DFT results

SrBiCoSbO6 (space group Pc) by r2SCAN+U -> computed band gap 3.2 eV
AlO(NO3) (space group P63/m) by HSE06 -> computed band gap 5.1 eV
CuZnGaS<sub>3</sub> (space group C222, No. 21) by HSE06 -> computed band gap 2.2 eV
Ba<sub>5</sub>SrAuScHf<sub>2</sub>Ti<sub>2</sub>O<sub>18</sub> (space group I-4m2, No. 119) by r²SCAN -> computed band gap 1.5 eV
Na<sub>2</sub>OsNbO<sub>6</sub> (space group P2<sub>1</sub>/c, No. 14) by HSE06 -> computed band gap 0.7 eV
Mn<sub>5</sub>Ge<sub>3</sub>C (space group P6<sub>3</sub>/mcm, No. 193) by r²SCAN -> computed band gap 0.0 eV
CaC2 (space group I4/mmm) by HSE06 -> computed band gap 2.6 eV
K<sub>2</sub>TlBi<sub>2</sub>F<sub>10</sub> (space group Pmmm, No. 47) by HSE06 -> computed band gap 2.6 eV
CaCuAs (space group P6<sub>3</sub>/mmc, No. 194) by HSE06 -> computed band gap 0.5 eV
MnCo3Ga4 (space group Im-3m), no spin by r²SCAN -> computed band gap 0.0 eV
YBiS3 (space group Pnma) by r²SCAN -> computed band gap 1.7 eV
Ti4Fe2Ru7Al (space group R-3m) by r²SCAN -> computed band gap 0.0 eV
BaBeB4O8 (space group P63mc) by r²SCAN -> computed band gap 6.3 eV
Be<sub>4</sub>AlO<sub>4</sub>N (space group P1, No. 1) by HSE06 -> computed band gap 6.9 eV
WNi<sub>3</sub>P<sub>5</sub> (space group Imm2, No. 44) by r2SCAN+rVV10 -> computed band gap 0.0 eV
B (space group Pnnm) by HSE06 -> computed band gap 2.2 eV [measured: band gap 2.1 eV (γ (orthorhombic))]